Calculations on a bilayer of GaSe-type In2SSe (S-In-In-Se from the bottom) on InSe with its upper layer shifted 1/6 of the cell's long diagonal from AbbA AbbA stacking (sites lettered from the bottom, anions in capitals, strained to a common lattice, AbbA BccB is at 1/3) with r2SCAN+rVV10 (remark: not checked against measurements) yield an energy relative to AbbA BccB stacking of 57.89 meV per unit cell, an interlayer spacing between the facing atomic planes of 3.500 Å and an electrostatic potential step (vacuum above minus below) of 174.5 mV. With r2SCAN+rVV10, we obtain for a parallel bilayer of InSe in AbbA AbbA stacking (ε_biaxial = -1%, registry given bottom first, anions in caps) (remark: not checked against measurements) an energy relative to AbbA BccB stacking of 81.37 meV per unit cell and an interlayer spacing between the facing atomic planes of 3.872 Å.